Within HSE06 hybrid DFT, an O vacancy with added 2 H near the interface of amorphous ZrO2 on amorphous Al2O3 (0.1 Å into the amorphous Al2O3 from interface 1) (remark: one site in one model; a metastable level; this method missed its lab check) is found to have a thermodynamic charge-state transition energy (+1/0) measured from the valence band top of amorphous ZrO2 of 2.94 eV.